Calculated properties

Formula & Symmetry & Case & Theory & Result \\
\hline
Ni4CoFe5 & P4/m, No. 83 & (101) facet, 8.9 Å thin film & DFT-r2SCAN & electronic DOS in a window of about ±0.2 eV centered on the Fermi energy 0.704 states/eV per atom; electron spin polarization in an energy window around E_F -59.20 %; largest atomic spin magnetic moment 3.211 Bohr magnetons \\
Mo4S5Se2Te & Pm, No. 6 & - & rVV10 & average volume per atom 20.3 Å³/atom \\